DFT results

hybrid DFT (HSE06) predicts that ZrCuSn [P6̄m2] (remark: doubtful: it includes the strain energy of another functional's geometry) has an E_f of -0.42 eV atom⁻¹.
DFT-LDA predicts that Ta4Pt [I4/m] (remark: doubtful: it includes the strain energy of another functional's geometry) has an E_f of -0.26 eV atom⁻¹.
DFT (PBEsol) predicts that SrPb2Te2Se [Immm] has an E_f of -0.88 eV atom⁻¹.
LAK gives ordered Hf₀.₅Ti₀.₅Pd₂ [Cmmm] (remark: doubtful: it includes the strain energy of another functional's geometry) an E_f of -0.60 eV atom⁻¹.
PET-OMat-S (machine-learned potential) gives MnFeCoPd [P4mm] (remark: doubtful: it relaxed to a cell whose proportions differ from the given one's by over 8%) an E_f of 0.03 eV atom⁻¹.
PET-OMat-S (machine-learned potential) gives TaTi₂Cr₃P₃ [Amm2] an E_f of -0.89 eV atom⁻¹.
hybrid DFT (HSE06) gives NbW5Mo4 [P4/mmm] (remark: doubtful: it includes the strain energy of another functional's geometry) an E_f of -0.03 eV atom⁻¹.
DFT (r2SCAN) predicts that VPd₂NiGe₂ [P4̄m2] (remark: doubtful: it includes the strain energy of another functional's geometry) has an E_f of -0.26 eV atom⁻¹.
DFT (r2SCAN) gives NiGaSn₂O₆ [R3] an E_f of -1.58 eV atom⁻¹.
r²SCAN+D3(BJ) gives a sheet of As4S3Te3 [Cm] (1 layer) (remark: doubtful: it includes the strain energy of another functional's geometry) an E_f of 0.03 eV atom⁻¹.
r²SCAN+rVV10 gives LaSc₃Co₄Ge₂Si₂ [I4mm] an E_f of -0.64 eV atom⁻¹.
vdW-DF2 gives Zr₃GeO [Cmcm] (remark: doubtful: it includes the strain energy of another functional's geometry) an E_f of -1.42 eV atom⁻¹.
HSE06+D3(BJ) predicts that MoReS₃Se [Cm] (remark: doubtful: it includes the strain energy of another functional's geometry) has an E_f of -0.66 eV atom⁻¹.
PET-OMat-S (machine-learned potential) predicts that Mg4HfZr3Rh4Ga4 [P-43m] has an E_f of -0.55 eV atom⁻¹.
MS2 gives ordered Cd₀.₈Hg₀.₂S [Imm2] (remark: doubtful: it includes the strain energy of another functional's geometry) an E_f of -0.51 eV atom⁻¹.
SOGGA11 gives Ni3V2O8 [Cmce] (remark: doubtful: it includes the strain energy of another functional's geometry) an E_f of -1.24 eV atom⁻¹.
hybrid DFT (HSE06) predicts that YPd₄Ga₈ [I4/mmm] has an E_f of -0.68 eV atom⁻¹.
r²SCAN+rVV10 predicts that V3Ru4Ni [I4/mmm] has an E_f of -0.25 eV atom⁻¹.
DFT (PBEsol) predicts that InSnI3 [C2/m] has an E_f of -0.65 eV atom⁻¹.
r²SCAN+rVV10 gives a 2D form of Ge₂Sb₂Se₅ [P3̄m1] (1 layer) an E_f of -0.20 eV atom⁻¹.
DFT-LDA predicts that IrCoCu₂Al₆ [P3m1] (remark: doubtful: it includes the strain energy of another functional's geometry) has an E_f of -0.50 eV atom⁻¹.
PET-OMAD-S (machine-learned potential) gives Y₂Sc₂AlN₅ [C2/m] an E_f of -1.72 eV atom⁻¹.
DFT (r2SCAN) gives Mg₅Rh₆Cu [Immm] an E_f of -0.36 eV atom⁻¹.
DFT-LDA gives Zr₂Co₂Au [P4/mbm] (remark: doubtful: it includes the strain energy of another functional's geometry) an E_f of -0.49 eV atom⁻¹.